Computed values

Compound, Case, Functional, Result
"Mg-Sn codoped zincblende GaN with 8.33% and 8.33% of the cations replaced, respectively", "zero stress, one Ga40Mg4Sn4N48 special quasirandom structure (SQS)", r²SCAN+rVV10, "mean Ga charge state from Bader partitioning, positive for electron loss 1.65 e; mean Sn charge state from Bader partitioning, positive for electron loss 2.00 e; mean Mg charge state from Bader partitioning, positive for electron loss 1.69 e; mean N charge state from Bader partitioning, positive for electron loss -1.68 e"
"antipolar Pbca phase of Hf0.5Zr0.5O2 with Ga and P substituted on 3.12% and 3.12% of the cation sites, respectively", "zero stress, one Hf15Zr15GaPO64 special quasirandom structure (SQS)", r²SCAN+rVV10, "mean Ga charge state from Bader partitioning, positive for electron loss 2.02 e; mean Hf charge state from Bader partitioning, positive for electron loss 2.73 e; mean Zr charge state from Bader partitioning, positive for electron loss 2.69 e; mean P charge state from Bader partitioning, positive for electron loss 3.83 e; mean O charge state from Bader partitioning, positive for electron loss -1.36 e"
monoclinic (P21/c) Hf0.5Zr0.5O2 with Ga on 6.25% of the cation sites and P on 6.25% of the cation sites, "stress-free, one quasi-random Hf14Zr14Ga2P2O64 cell", r²SCAN+rVV10, "mean Ga charge state from Bader partitioning, positive for electron loss 2.02 e; mean Hf charge state from Bader partitioning, positive for electron loss 2.73 e; mean Zr charge state from Bader partitioning, positive for electron loss 2.68 e; mean P charge state from Bader partitioning, positive for electron loss 3.86 e; mean O charge state from Bader partitioning, positive for electron loss -1.37 e"
"Pca2₁ Hf0.5Zr0.5O2 with 12.5% Ga on cation sites, compensated by vacancies on 3.12% of O sites", "in-plane lattice fixed to the polar phase's (001) plane at +2% biaxial strain, most stable orientation of this phase, one Hf14Zr14Ga4O62 special quasirandom structure", r²SCAN+rVV10, "mean Ga charge state from Bader partitioning, positive for electron loss 2.00 e; mean Hf charge state from Bader partitioning, positive for electron loss 2.72 e; mean Zr charge state from Bader partitioning, positive for electron loss 2.68 e; mean O charge state from Bader partitioning, positive for electron loss -1.35 e"